First-principles data

compound	space group	system	theory	computed VBM–CBM gap [eV]	experiment
ordered In0.4Ga0.4Al0.2As	Cm, monoclinic	-	HSE06@PBE	0.89	-
GaAlWO6	P-421m	+1% biaxial strain in the (001) plane	GGA-PBE	1.43	-
BiSb3Pb4O14	R-3m, rhombohedral	-	mBJ	1.86	-
AuCuSn2	P-3m1, trigonal	+3.6% uniaxial strain along [0001], other dimensions held	AM05+SOC	0.00	-
ordered In0.25Ga0.25Al0.5N	P-42m, tetragonal	+1% uniaxial strain along [100]	HSE06@PBE	2.88	-
Ti4Al2CN	P-3m1, trigonal	-1.5% uniaxial strain along [1-100]	GGA-PBEsol	0.00	-
SbB5P6	Cm, monoclinic	-	HSE06 hybrid DFT	0.00	-
YLuSe2F2	R-3m, rhombohedral	+1.6% biaxial strain in the (0001) plane, other dimensions held	GGA-PBEsol	1.91	-
ScInO3	R32	-4.5% biaxial strain in the (0001) plane	GGA-PBEsol	3.23	-
B1 PbSe	-	-	r2SCAN meta-GGA	0.65	band gap = 0.27 eV (approximate)
MnVBi2	P-3m1, trigonal	-	DFT-LDA	0.00	-
Be2YNbSi2	P-3m1, trigonal	+2% biaxial strain in the (0001) plane	r2SCAN meta-GGA	0.00	-